DFT results

[HISS] SnSbAsO6 (No. 149): calculated direct band gap = 3.814 eV, directional harmonic mean hole mass ⟨1/mh*⟩⁻¹ = 0.560 m0, isotropic shear modulus μ (Hill approximation) = 52.68 GPa, VRH-averaged elastic modulus E = 138.8 GPa, C11 = 284.3 GPa, C12 = 139.4 GPa